crystal & space group & functional & remark & result \\
\hline
Hf₂SnF₁₁ & #72 & r2SCAN & - & closest Hf–F contact distance 2.03 Å; closest Sn–F contact distance 2.26 Å \\
Ba₃Pa₂As₂O₅ & #139 & r2SCAN & - & r²SCAN bandgap excluding SOC 0.68 eV \\
La₃Pd₆Al₂ & #229 & r2SCAN & - & La-5d N(EF) per eV per La atom 0.56; La-4f N(EF) per eV per La atom 0.063; Pd-4d N(EF) per eV per Pd atom 0.10; Al-3p N(EF) per eV per Al atom 0.52 \\
LaMgGe₂ & #62 & r2SCAN & - & imaginary dielectric function ε2 (interband only) at 3 eV 20; imaginary dielectric function ε2 (interband only) at 5 eV 8.0 \\
Ca₅Mg₂In & #55 & r2SCAN & - & ratio of absorption cross-section to particle volume for a small sphere suspended in water at wavelengths of 400 to 700 nm 47 μm²/μm³; ratio of absorption cross-section to particle volume for a small sphere suspended in water at wavelengths of 700 to 1350 nm 5.1 μm²/μm³ \\
Ag₂Cu₂AsO₆ & #12 & r2SCAN & metallic, and in good metals electrons carry most of the heat & Pugh's ratio B/G 2.80; longitudinal wave velocity 4.52 km s⁻¹; sound velocity vT (shear mode) 2.22 km s⁻¹; average acoustic velocity 2.50 km s⁻¹; Debye temperature (ΘD) 321 K; κ_min 0.93 W/m-K \\
Na₇O₂At₃ & #139 & r2SCAN & - & electron DOS effective mass 0.23 mₑ; Nc at 300 K 2.8e+18 cm^-3; ΔE to next CB 1.38 eV; hole mass 6.1 mₑ; DOS effective mass m*_DOS (holes) 7.4 mₑ; effective valence band density of states (300 K) 5e+20 cm^-3 \\
Ba₄CaCu₃O₉ & #223 & r2SCAN & - & imaginary dielectric function ε2 (interband only) at 0.5 eV 9.4; imaginary dielectric function ε2 (interband only) at 0.75 eV 3.9; imaginary dielectric function ε2 (interband only) at 1 eV 2.2; imaginary dielectric function ε2 (interband only) at 1.25 eV 2.1; imaginary dielectric function ε2 (interband only) at 1.5 eV 1.5; imaginary dielectric function ε2 (interband only) at 2 eV 1.0 \\
BeSiP₂ & #122 & r2SCAN & - & mh* (ab plane) 0.43 mₑ; hole mass parallel to the c-axis 0.43 mₑ \\
Mg14TiVO16 & P4/mmm & r²SCAN+U & - & formation energy -2.93 eV atom⁻¹ \\
Na₂Y₂PaS₆ & #12 & r²SCAN+rVV10 & - & EFG Vzz (Na) -0.095 ×10²¹ V/m²; quadrupole asymmetry parameter for sodium 0.02; Na quadrupolar coupling constant CQ (absolute value) 0.238 MHz; highest zero-field quadrupole resonance frequency of the Na nuclei 0.119 MHz; EFG Vzz (Y) 2.60 ×10²¹ V/m²; quadrupole asymmetry parameter for yttrium 0.27 \\
La4PdIn & C2/c & r2SCAN & - & spectral width of the indefinite-permittivity range 0.00 eV; average interband ε₂ between 800 and 2500 nm 50 \\